[r2SCAN] tetragonal Ta9VO25 in I-4: ΔEf = -3.05 eV per atom
[r2SCAN] rhombohedral Ba3SrZn2W2O12 in R3m: ΔEf = -2.70 eV per atom
[r2SCAN] orthorhombic Sr4Ga3Ge in Amm2: ΔEf = -0.56 eV per atom
[r2SCAN] Bi2Si3O9 in P63/m: ΔEf = -2.45 eV per atom
[r2SCAN] hexagonal Sr2Au3In4 in P-62m: ΔEf = -0.65 eV per atom
[r2SCAN] hexagonal Ti4AlC3 in P6_3/mmc: ΔEf = -0.91 eV per atom
[r2SCAN] monoclinic Ca2LaSbO6 in P2_1/c: ΔEf = -2.85 eV per atom
[r2SCAN] Cu3Ta2O8 in P-1: ΔEf = -1.98 eV per atom